rev-vdW-DF2 gives Pr5Bi4Te (#166) a volume of 34.1 Å³ per atom.
r2SCAN predicts that BiTiRuO6 (P312) has a magnetic moment of 0.00 μB per atom.
HSE06 predicts that Na4SnGe2S6 (#5) has a volume of 23.6 Å³ per atom.
G0W0@r2SCAN, with spin-orbit coupling where it matters, at 300 K gives Ba3Ga3TaSi2O14 (P321) a density-of-states mass of the holes by G0W0 of 6.18 mₑ.
MPB, on r2SCAN with the gap of G0W0@r2SCAN predicts that double perovskite Ba2MgWO6 (#225) (gap: G0W0) has a shortest wavelength at which a waveguide's dispersion is anomalous of 605 nm.
r2SCAN gives Ta2WRu (#225) a volume of 16.2 Å³ per atom.
G0W0@r2SCAN gives V5Si3N (#193) a lifetime of electrons at 2 eV by G0W0 of 3.5 fs, an inelastic mean free path of electrons at 2 eV by G0W0 of 0.5 nm, an inelastic mean free path of electrons at 5 eV by G0W0 of 0.3 nm, a lifetime of holes at 2 eV by G0W0 of 5.3 fs and an inelastic mean free path of holes at 2 eV by G0W0 of 1.0 nm.
r2SCAN predicts that CdMn2O4 (I41/amd) has a shear modulus of 37 GPa and a Young's modulus of 101 GPa.
PBEsol predicts that Zr4Pd2O (Fd-3m) (wavelength: 633, thickness: 10) has a yellowness b* of -2, a chroma C* of 5, a share of sunlight that a flat surface absorbs of 45 %, a transmittance of daylight through a film 10 nm thick of 31 %, a width of the hyperbolic range of photon energy of 0.00 eV and a contrast of the reflectance between polarisations at 633 nm of 0 points.
Boltzmann equation in the hybrid HSE06 gives Na4Cu3FeO8 (#166) (remark: without scattering by spins, k-mesh untested) a ratio of the best direction's lattice thermal conductivity to the worst's at 300 K by the Boltzmann equation in HSE06 of 1.87, a lattice thermal conductivity in its worst direction at 300 K by the Boltzmann equation in HSE06 of 8.96 W/(m K) and a mean lattice thermal conductivity in HSE06 at 300 K of 14.1 W/(m K).
r2SCAN predicts that Ba3Yb2O5Te (P4/mmm) has a bulk modulus of 73 GPa.
r2SCAN+rVV10 predicts that the (001) Ta3W2 surface (#139) has a work function of 4.09 eV.
r2SCAN+U predicts that olivine MgMnSiO4 has a shear modulus of 63 GPa and a Young's modulus of 162 GPa.
r2SCAN predicts that Y5GeS4 (#87) has a volume of 22.1 Å³ per atom.
HSEsol gives FeF2 (P42/mnm) a formation energy of -2.56 eV per atom. As measured, it has a formation enthalpy of -706 kJ/mol (TiO2 type).
HSE06 predicts that AgInSeS (#24) has a theoretical band gap of 1.25 eV.
derived from HSE06, and from the Bethe-Salpeter equation (on r2SCAN's bands, from G0W0's gap), with any spin-orbit correction gives cubic Dy2O3 a photon energy of the first bright exciton, with its try's spin-orbit shift of 5.69 eV.
HSE06 predicts that Y5BiP4 (#87) has a theoretical band gap of 0.00 eV.
r2SCAN gives the (11-20) surface of BaAl2O4 (P63) a surface energy of 1.37 J/m².
HSEsol gives InAsO3 (#62) a theoretical least direct gap of 3.52 eV, a density of 6.52 g/cm³ and an energy above competing phases of 48 meV/atom.
a photodiode's simulation (drift-diffusion, with HSE06's gap and AMSET on r2SCAN's bands) predicts that wurtsalt ZnZrN2 (#156) has a bandwidth-efficiency product of 0.00 GHz and a quantum efficiency at 430 nm of 0.00 %.
the Boltzmann equation for a metal (r2SCAN, scaled by Ziman's formula, with PBEsol's spin-orbit correction) gives Sc3PbS (#63) a phonon-limited resistivity at 77 K by Ziman's formula in r2SCAN, with any correction for spin-orbit coupling of 16.29 μΩ cm.
r2SCANh predicts that Ag2HgSiSeS3 (#8) has a theoretical least direct gap of 1.50 eV, a theoretical band gap with spin-orbit coupling of 1.29 eV, a density of 5.57 g/cm³ and an energy above competing phases of 27 meV/atom.
HSE06 with spin-orbit coupling where it matters, at 300 K gives Y3GaO6 (Cmc21) a density-of-states mass of the electrons in HSE06 of 0.47 mₑ.